formula  symmetry  case  method  remark  result
YTa7Se4  Amm2  middle pair  r2SCAN+D3(BJ)  -  near-Fermi-level density of states (DOS, window half-width ≈ 0.4 eV) 0.552 states/eV per atom
tetragonal intermetallic Sc4PdPt17Bi2  I4mm, no. 107  -  DFT-HSE06  -  near-Fermi-level density of states (DOS, window half-width ≈ 0.4 eV) 0.398 states/eV per atom
rhombohedral intermetallic Mg3Pd3In  R-3m, no. 166  gold replacing palladium, 1 in every 12 substituted  optB86b-vdW  -  near-Fermi-level density of states (DOS, window half-width ≈ 0.4 eV) 0.368 states/eV per atom
InSbS2  R-3m  -  AM05  -  near-Fermi-level density of states (DOS, window half-width ≈ 0.4 eV) 0.175 states/eV per atom
HfTaSSe3  P3m1  -  r2SCAN+D3(BJ)  -  near-Fermi-level density of states (DOS, window half-width ≈ 0.4 eV) 0.345 states/eV per atom
trigonal Sn5Ge7 (tin germanide)  P3, no. 143  indium replacing germanium (next to 4 Sn), 1 in every 21 substituted  vdW-DF2  -  near-Fermi-level density of states (DOS, window half-width ≈ 0.4 eV) 0.157 states/eV per atom
trigonal TaSi2 (tantalum silicide)  P3112, no. 151  tin replacing tantalum, 1 in every 9 substituted  mBEEF  -  near-Fermi-level density of states (DOS, window half-width ≈ 0.4 eV) 0.304 states/eV per atom
tetragonal Nb4ZnSi (niobium zinc silicide)  P4/mcc, no. 124  neutral niobium vacancy, 24-atom simulation cell  DFT-r2SCAN  -  near-Fermi-level density of states (DOS, window half-width ≈ 0.4 eV) 0.704 states/eV per atom
tetragonal intermetallic SrPdZnGa2  I-4m2, no. 119  neutral strontium vacancy, 25-atom simulation cell  vdW-DF2  -  near-Fermi-level density of states (DOS, window half-width ≈ 0.4 eV) 0.462 states/eV per atom
monoclinic Ti5FeN6 (titanium iron nitride)  C2/m, no. 12  neutral nitrogen vacancy (site 2 of 2), 36-atom simulation cell  DFT-HSE06  not the ground state  near-Fermi-level density of states (DOS, window half-width ≈ 0.4 eV) 0.261 states/eV per atom; degree of spin polarisation around E_F -4.16 %; net spin magnetization integrated over the cell 12.84 μ_B; maximum site-projected spin moment 3.537 μ_B
rhombohedral intermetallic Ca2IrRh3  R-3m, no. 166  -  optB88-vdW  -  near-Fermi-level density of states (DOS, window half-width ≈ 0.4 eV) 1.055 states/eV per atom
Sc4TiAs5  I4/m  neutral As vacancy (next to 4 Sc and 2 Ti), 40-atom cell  DFT-r2SCAN  -  near-Fermi-level density of states (DOS, window half-width ≈ 0.4 eV) 0.371 states/eV per atom